With r2SCAN+rVV10, we obtain for TlGa₂(BO₃)₃ (#165) a ρ of 6.10 g/cm³, a formation energy ΔE_cp relative to the most competing phases of 8 meV per atom and a cohesive energy (E_coh) of 5.68 eV/atom. Calculations on Mg₃Hf₅O₁₃ (#148) with DFT-HSE06 yield a calculated energy gap of 5.4 eV. With DFT-r2SCAN, we obtain for CaGaGeN₃ (#9) a ρ of 4.81 g/cm³, a formation energy ΔE_cp relative to the most competing phases of 5 meV per atom and a cohesive energy (E_coh) of 4.61 eV/atom. When NaH (Fm-3m) is measured, the density is 1.38 g/cm³ (rock salt, direct determination) and the cohesive energy is 91.8 kcal/mol (298 K). Calculations on NaH (Fm-3m) with r2SCAN+rVV10 yield a ρ of 1.48 g/cm³, a formation energy ΔE_cp relative to the most competing phases of -308 meV per atom and a cohesive energy (E_coh) of 2.05 eV/atom. Calculations on Hg2Cd9 (P-6m2) with r2SCAN+rVV10 yield a ΔH_f of 0.0 eV/atom. With DFT-r2SCAN, we obtain for Zr4CoP (P4/mcc) a ΔH_f of -0.6 eV/atom. Calculations on a (21-31)-oriented TiNb₁₅Co₁₆Ge₁₂Si₄ surface (#160) (no spin) with DFT-r2SCAN yield a γ_surf of 2.7 J/m2. Calculations on Lu₂SeS₂ (#70) with r2SCAN+rVV10 yield a ρ of 6.65 g/cm³, a formation energy ΔE_cp relative to the most competing phases of -2 meV per atom and a cohesive energy (E_coh) of 5.86 eV/atom. Calculations on a (0001)-oriented hexagonal GST-147 surface with r2SCAN+rVV10 yield a semilocal EA of 4.28 eV and a semilocal ionization energy of 4.63 eV. With DFT-r2SCAN, we obtain for a (10-14)-oriented PaTaC₂ surface (#166) a work function of 2.7 eV. Calculations on BeSiO₃ (#167) with DFT-HSE06 yield a total magnetic moment per atom of 0.0 Bohr magnetons per atom. With r2SCAN+rVV10, we obtain for a (10-1)-oriented Li₂Ca₃Mg₂Al₂N₆ surface (#14) (remark: may be polar) a γ_surf of 1.6 J/m2.